We ran r2SCAN+rVV10 on Lu3H2O3F (P3m1) and found that its average volume per atom is 11.6 Å3/atom.

When BaPbHgF$_{6}$ (Imm2, no. 44) is calculated with DD-r2SCANH with spin-orbit coupling, the theoretical band gap E$_{g}$ is 6.08 eV.

We ran r2SCAN+rVV10 on Ba$_{2}$PbCl$_{6}$ (P31c, no. 159) and found that its formation energy per atom is -2.50 eV atom⁻¹.

When Mn$_{2}$Mo$_{3}$O$_{8}$ (R3m, no. 160) is calculated with r2SCAN+U+rVV10, the min(donor d weight at VB edge, acceptor d weight at CB edge) is 36 %.

We ran rev-vdW-DF2 on Zr$_{2}$CuH$_{2}$ (I4/mmm, no. 139) and found that its formation energy per atom is -0.39 eV atom⁻¹.

We ran r2SCAN+U+rVV10 on AgPdMoCl6 (P312) and found that its largest atomic magnetic moment is 2.15 μB, its μ_0M_s is 0.00 T and its FM stabilisation energy against the most favourable competing order is -44 meV per magnetic atom.

We ran HSE06 on lithium hexachlorozirconate (P$\bar{3}$1m, no. 162) and found that its theoretical E$_{g}$ (direct) is 4.73 eV.

When BaBeI$_{4}$ (P4/nbm, no. 125) is calculated with r²SCAN, the high-frequency dielectric constant ε$_{∞}$ (r2SCAN) is 3.72.

When Co$_{3}$Cu (P6$_{3}$/mmc, no. 194) is calculated with r²SCAN, the average volume per atom is 11.0 Å3/atom.

When Mn$_{2}$Ni$_{2}$GeSb (P$\bar{4}$m2, no. 115) is calculated with r²SCAN, the net spin moment is 1.24 μ_B/atom.

We ran r²SCAN on SrAg$_{2}$O$_{4}$ (I4$_{1}$/a, no. 88) and found that its formation energy per atom is -1.11 eV atom⁻¹.

When Ce$_{2}$O$_{2}$(CN$_{2}$) (P$\bar{3}$m1, no. 164) is calculated with r²SCAN, the formation energy per atom is -2.28 eV atom⁻¹.

We ran r²SCAN on TlCuMn$_{2}$Se$_{3}$ (Cmme, no. 67) and found that its theoretical band gap E$_{g}$ is 1.42 eV.

When LuSbO$_{4}$ (P2/c, no. 13) is calculated with HSE06, the theoretical band gap E$_{g}$ is 4.37 eV.

When Rb2HgF4 (R3m) is calculated with HSE06, the net spin moment is 0.00 μ_B/atom.

We ran r²SCAN on GdAg4Zn (F-43m) and found that its volumetric mass density is 9.28 g/cm^3, its formation energy with respect to competing phases is 94 meV atom⁻¹, its E$_{coh}$ is 2.93 eV atom⁻¹ and its N(E$_{F}$) is 0.42 per eV per atom.